the gas-phase protolysis SiCl3F + HCl → SiCl4 + HF | ωB97M-V//ωB97X-D3(BJ) (remark: this method missed its lab check on activation energies) | activation enthalpy at 298 K (from separated reactants, singlet path): 171.5 kJ/mol
gas-phase ligand-exchange reaction TaF5 + SiCl(CH3)3 → TaClF4 + SiF(CH3)3 | r2SCAN-D4//ωB97X-D3(BJ) (remark: not checked against measurements) | activation enthalpy at 298 K (from separated reactants, singlet path): 28.2 kJ/mol
gas-phase formation of Mo(PH2)F5 and HF from MoF6 and PH3 by protonolysis | ωB97M-V//ωB97X-D3(BJ) (remark: this method missed its lab check on activation energies) | activation enthalpy at 298 K (from separated reactants, singlet path): 129.2 kJ/mol
gas-phase silylation reaction Ta(N(CH3)2)5 + Si2H6 → Ta(N(CH3)2)4(SiH3) + SiH3N(CH3)2 | PW6B95-D3(BJ)//ωB97X-D3(BJ) (remark: not checked against measurements) | activation enthalpy at 298 K (from separated reactants, singlet path): 73.4 kJ/mol
the gas-phase oxidative addition Ir(acac)(cod) + SiH2Cl2 → IrH(SiHCl2)(acac)(cod), acac: acetylacetonate, cod: 1,5-cyclooctadiene | PW6B95-D3(BJ)//ωB97X-D3(BJ) (remark: the same calculation in ωB97M-V missed its lab check on activation energies) | activation enthalpy at 298 K (from separated reactants, singlet path): 0.3 kJ/mol
gas-phase formation of SnCl2F2 and HCl from SnCl3F and HF by protonolysis | PBE0-D3(BJ)//ωB97X-D3(BJ) (remark: the same calculation in ωB97M-V missed its lab check on activation energies) | activation enthalpy at 298 K (from separated reactants, singlet path): 48.3 kJ/mol
the gas-phase insertion SiH2Cl2 + SiHCl → SiH2ClSiHCl2 | ωB97M-V//ωB97X-D3(BJ) (remark: this method missed its lab check on activation energies) | activation enthalpy at 298 K (from separated reactants, singlet path): 1.0 kJ/mol
gas-phase protolysis Sc(Me-amd)Cp2 + N2H4 → Sc(Me-amd)(NH2NH)Cp + CpH, Me-amd: N,N'-dimethylacetamidinate | PW6B95-D3(BJ)//ωB97X-D3(BJ) (remark: the same calculation in ωB97M-V missed its lab check on activation energies) | activation enthalpy at 298 K (from separated reactants, singlet path): 93.3 kJ/mol